| formula | symmetry | system | theory | remark | E_surf [J/m^2] | measured |
|---|---|---|---|---|---|---|
| SnS₂(110) surface | I4̄2d | film 5.7 angstroms in thickness | DFT (PBE) | doubtful: it includes the strain energy of another functional's geometry | 0.28 | - |
| HfTa2Nb2C5 | Cm | (010) surface, 8.9 Å film | DFT (PBEsol) | - | 1.76 | - |
| NiSi₂(110) surface | Fm3̄m | film 7.6 angstroms in thickness | PET-OMat-S (machine-learned potential) | - | 1.12 | - |
| Zr4AgCu | C2/m | (100) surface, 5.7 Å film | SevenNet-0 (machine-learned potential) | - | 1.86 | - |
| PtPdSi₂(100) surface | Pmn2₁ | film 3.5 angstroms in thickness | PET-MAD-S 1.6 (machine-learned potential) | - | 1.28 | - |
| WMo₂Ge₄Si₂(001) surface | C2/m | film 12.5 angstroms in thickness | SevenNet-l3i5 (machine-learned potential) | - | 1.24 | - |
| PtAu(112̄0) surface | P6̄m2 | film 7.0 angstroms in thickness | MACE-MPA-0 (machine-learned potential) | - | 1.35 | - |
| VWGe2Si2 | Cmmm | (010) surface, 4.0 Å film | DFT (PBE) | - | 1.70 | - |
| TiW(010) surface | Cmmm | film 6.8 angstroms in thickness | DFT (PBE) | doubtful: it includes the strain energy of another functional's geometry | 2.63 | - |
| orthorhombic LaTiO₃(001) surface | Pnma | film 11.0 angstroms in thickness | DFT (PBEsol) | - | 1.23 | - |
| ordered In₀.₅Al₀.₅N(112̄0) surface | P3m1 | film 6.7 angstroms in thickness | DFT (r2SCAN) | doubtful: it includes the strain energy of another functional's geometry | 1.53 | - |
| t-Te(0001) surface | - | film 11.9 angstroms in thickness | PET-MAD-S 1.6 (machine-learned potential) | - | 0.53 | - |
| CoNiSi₄(110) surface | I4₁/amd | film 5.7 angstroms in thickness | DFT (r2SCAN) | doubtful: it includes the strain energy of another functional's geometry | 1.84 | - |
| ordered Sn₀.₅Si₀.₅O₂(010) surface | Cmmm | film 6.4 angstroms in thickness | DFT-LDA | - | 1.30 | - |
| Pd(110) surface | Fm3̄m | film 6.9 angstroms in thickness | LDA (VWN) | doubtful: it includes the strain energy of another functional's geometry | 2.21 | Pd (fcc, Fm-3m): mean surface energy = 2.1 J/m² |
| Pb₃Si₅(112̄0) surface | R3m | film 8.6 angstroms in thickness | DFT-LDA | doubtful: it includes the strain energy of another functional's geometry | 0.77 | - |